DFT results

Crystal & Space group & Functional & Electron-phonon mass enhancement parameter λ at the r2SCAN level \\
\hline
hexagonal Ru3 Tc1 & P-6m2 & linear response in r2SCAN & 0.57 \\